crystal & symmetry & system & method & result \\
\hline
PdCuZn$_{2}$ intermetallic & P4/mmm & - & r2SCAN & bulk modulus 146 GPa \\
calcium palladium platinum germanide (Ca$_{2}$Pd$_{3}$PtGe$_{4}$) & P$\bar{4}$m2 & - & r2SCAN & width of hyperbolic range 0.00 eV; mean interband ε2 from 800 to 2500 nm 40 \\
LiH$_{2}$F$_{3}$ & Pnma & - & r²SCAN+rVV10 & electron mass within layers 0.66 m_e; electron density of states mass 0.66 m_e; effective density of conduction states at 300 K 1.3e+19 per cm³; distance to the next conduction band 1.15 eV; hole mass 4.8 m_e; hole mass within layers 3.7 m_e \\
Cs5AgO2Te & P4/mmm & - & r²SCAN+rVV10 shifted to the HSE06 gap & refractive index at long wavelengths 1.89; electronic permittivity 3.57; refractive index at 589 nm 1.98; birefringence at long wavelengths 0.069; birefringence at 589 nm 0.098; onset of direct absorption at 1 per μm 2.92 eV \\
lithium protactinium tin telluride (Li$_{3}$PaSn$_{2}$Te$_{6}$) & C2/m & - & r²SCAN+rVV10 & electrons per atom (filled shells, Pa 6d) 2.9; electrons per atom (filled shells, Pa 5f) 1.7; band centre from the valence band top (filled shells, Pa 5f) -1.38 eV; electrons per atom (filled shells, Sn 5s) 1.9; band centre from the valence band top (filled shells, Sn 5s) -5.71 eV; electrons per atom (filled shells, Sn 5p) 1.9 \\
magnesium ruthenium oxide (MgRu$_{2}$O$_{6}$) & P321 & - & r2SCAN & bulk modulus 219 GPa \\
Mn$_{4}$Co$_{5}$Zn intermetallic & P4/mmm & - & r2SCAN & elastic constant (C11) 286 GPa; elastic constant (C12) 142 GPa; elastic constant (C13) 142 GPa; elastic constant (C33) 266 GPa; elastic constant (C44) 136 GPa; elastic constant (C66) 147 GPa \\
Sr$_{2}$Sb$_{2}$Se$_{5}$ & Ima2 & - & r²SCAN+rVV10 shifted to the HSE06 gap & refractive index at 589 nm (along a) 3.88; refractive index at 589 nm (along b) 2.77; refractive index at 589 nm (along c) 2.58 \\
Zr$_{5}$VRu$_{4}$ intermetallic & P4/mmm & - & r2SCAN & plasma frequency 3.05 eV; rms Fermi velocity 4.64 ×10⁵ m/s; resistivity times mean free path 27.6 ×10⁻¹⁶ Ω m²; lowest plasma frequency 2.76 eV; highest plasma frequency 3.19 eV; resistivity times mean free path along best axis 25.0 ×10⁻¹⁶ Ω m² \\
AgZrO$_{5}$As & C2/c & - & HSE06 & calculated band gap 3.85 eV \\
francium technetium chloride (Fr$_{2}$TcCl$_{6}$) & Fm$\bar{3}$m & - & r²SCAN+rVV10 & magnetic moment 0.00 μB per atom \\
cesium lead bromide (Cs$_{3}$Pb$_{2}$Br$_{7}$) & I4/mmm & - & r²SCAN+rVV10 & electron mass (in the ab plane) 0.22 m_e; electron mass (along c) 9.0 m_e \\
HfAuZn$_{2}$ intermetallic & Cmcm & - & r2SCAN & reflectance (450 nm) 49 %; reflectance (550 nm) 51 %; reflectance (633 nm) 53 %; reflectance (650 nm) 54 % \\
lanthanum gold selenide (LaAuSe$_{2}$) & Pbcm & - & r²SCAN+rVV10 & electron effective mass 0.32 electron masses \\
Pd$_{5}$Zn$_{2}$Al intermetallic & I4/mmm & - & r2SCAN & absorption of a small sphere in water (400 to 700 nm) 19 μm²/μm³; absorption of a small sphere in water (700 to 1350 nm) 4.7 μm²/μm³ \\
Ba(OH)Cl & Pnma & - & r2SCAN & electron effective mass 0.59 electron masses \\
potassium strontium plutonium bromide (KSrPuBr$_{6}$) & P$\bar{3}$1c & - & HSE06 & calculated least direct gap 3.56 eV \\
zinc iron fluoride (ZnFeF$_{5}$) & P2$_{1}$/c & - & r²SCAN+U & gap slope with pressure -101 meV/GPa; calculated gap slope with log volume 2.47 eV; calculated least direct gap slope with log volume 2.45 eV; log moment slope with log volume -0.09; hydrostatic bulk modulus 24.4 GPa \\
ScBa$_{3}$Te$_{2}$O$_{9}$ & P$\bar{3}$m1 & - & r2SCAN & colour CIELAB (L*) 47; colour CIELAB (a*) 0.00; colour CIELAB (b*) -9; colour CIELAB (C*) 9 \\
CsMnP4O12 & P21 & - & r²SCAN+U & calculated least direct gap 1.95 eV \\
europium oxybromide & P4/nmm & Mössbauer hyperfine parameters of 151Eu & r²SCAN+rVV10 & isomer shift against EuF3 (Eu) 0.9 mm/s \\
Co$_{3}$C$_{2}$O$_{10}$Se$_{2}$ & C2/m & - & r²SCAN+U & electrons per atom (filled shells, Co 3d) 7.2; band centre from the valence band top (filled shells, Co 3d) -2.49 eV; electrons per atom (filled shells, C 2p) 1.9; band centre from the valence band top (filled shells, C 2p) -7.30 eV; electrons per atom (filled shells, Se 4p) 2.1; band centre from the valence band top (filled shells, Se 4p) -5.41 eV \\
SrAu2Sb2 & P21/m & - & r²SCAN+rVV10 & electrons per atom (filled shells, Au 5d) 9.7; band centre from the Fermi level (filled shells, Au 5d) -5.06 eV; electrons per atom (filled shells, Sb 5s) 1.8; band centre from the Fermi level (filled shells, Sb 5s) -9.63 eV; electrons per atom (filled shells, Sb 5p) 3.9; band centre from the Fermi level (filled shells, Sb 5p) -3.45 eV \\
barium platinum antimonide (BaPtSb$_{2}$) & Cmcm & - & r²SCAN+rVV10 & states at the Fermi level 0.32 per eV per atom \\